crystal  space group  system  functional  result
SnHfO4  Pmmm  -  DFT-PBEsol  frequency of the lowest Γ-point optical mode (negative values denote imaginary frequencies) 60.52 cm^-1
W5Ta4  C2/m, #12  -  DFT-r2SCAN  frequency of the lowest Γ-point optical mode (negative values denote imaginary frequencies) 83.79 cm^-1
Rb2TeCl4I2  I4/m, #87  -  DFT-PBEsol  frequency of the lowest Γ-point optical mode (negative values denote imaginary frequencies) 29.61 cm^-1; orientationally averaged electronic relative permittivity ε_r,∞ 3.922; static refractive index n(0) averaged over directions 1.980; birefringence (n_e − n_o) 0.292
PF3  Ama2, #40  at 2 GPa  r2SCAN+D3(BJ)  frequency of the lowest Γ-point optical mode (negative values denote imaginary frequencies) 60.17 cm^-1
Y3Fe2Cd  P4/mmm, #123  on the lattice of Y3Fe2Zn  DFT-PBEsol  frequency of the lowest Γ-point optical mode (negative values denote imaginary frequencies) 53.11 cm^-1
MnFe2  Cmcm, #63  -  DFT-HSE06  frequency of the lowest Γ-point optical mode (negative values denote imaginary frequencies) 154.0 cm^-1
Cu2In3  P-3m1, #164  -  MACE-MPA-0 (machine-learned potential)  frequency of the lowest Γ-point optical mode (negative values denote imaginary frequencies) 61.56 cm^-1
NiTe  R-3m, #166  -2% uniaxial strain along [1-100]  HSE06+D3(BJ)  frequency of the lowest Γ-point optical mode (negative values denote imaginary frequencies) 92.26 cm^-1